Calculated properties

HSE06 predicts that a Ge monovacancy near the interface between SiO2 and Ge(001) (4.9 Å into the Ge from interface 1, at a site bonded to 4 Ge) (remark: one site in one model; this method missed its lab check) has an isotropic part of the 73Ge hyperfine tensor at the atom with the largest spin, charge state +1 of -141.3 MHz. HSE06 gives a Si vacancy near the interface of HfO2/SiO2 on Si0.75Ge0.25(001) strained to Si (7.3 Å into the Si0.75Ge0.25 from interface 4, the lower (001) face of Si0.75Ge0.25 against SiO2, at a site bonded to 1 Ge + 3 Si) (remark: one site in one model; the carrier is trapped on other atoms nearby; this method missed its lab check) an isotropic part of the 73Ge hyperfine tensor at the atom with the largest spin, charge state +1 of -136.9 MHz.